Pb3CdSe2S2 (R3m), 2 + 2 superlattice
functional: PBE0
calculated E_gap: 1.48 eV

BiSbSe₂Te, nanosheet, bilayer, 0° twist, Se atop Te
functional: revPBE+D3(BJ)
calculated E_gap: 0.60 eV

hexagonal Ta₆BSi₂ (No. 189)
functional: PET-OMAD-S (machine-learned potential)
bulk modulus: 205 GPa

Sb2Se2Te, sheet, two layers, turned 180°, Se over Sb
functional: PBE+D3(BJ)
binding energy per unit area between the two layers: 0.415 J/m²

PdPtTe2Se2 (P3m1), 1 + 1 superlattice
functional: SevenNet-l3i5 (machine-learned potential)
remark: doubtful: it relaxed to a cell whose proportions differ from the given one's by over 8%
average volume per atom: 24.2 Å³/atom

Zn2TeS (P-4m2)
functional: HSE06@PBE
calculated E_gap: 1.71 eV
measured: ZnS0.5Te0.5 (alloy): band gap = 2.36 eV

ordered In₀.₅Ga₀.₅S, nanosheet, 180°-twisted bilayer, S-on-S stacking
functional: PBE+D3(BJ)
calculated lowest direct band-gap energy E_dir: 1.704 eV

HfZrH4 (R-3m)
functional: PET-MAD-S 1.6 (machine-learned potential)
bulk modulus: 105 GPa